DFT (r2SCAN) predicts that PbTa2V2O11 (space group R-3m) has an average volume per atom of 15 Å^3/atom.
r2SCAN+rVV10 predicts that Bi2OF4 (space group C2/c) has an average volume per atom of 14 Å^3/atom.
r2SCAN+rVV10 gives strontium zirconium selenide (space group Pnma) an average volume per atom of 26 Å^3/atom.
r2SCAN+rVV10 gives Rb2NaP (space group P6_3/mmc) an average volume per atom of 33 Å^3/atom.
DFT (r2SCAN) gives CuTaO3 (space group C2/m) an average volume per atom of 14 Å^3/atom.
r2SCAN+rVV10 predicts that W2MoS6 (space group P3m1) has an average volume per atom of 19 Å^3/atom.
r2SCAN+U gives ZnFeAlO4 (space group Imma) an average volume per atom of 10 Å^3/atom.
DFT (r2SCAN) predicts that LaRhTeO6 (space group P-31c) has an average volume per atom of 14 Å^3/atom.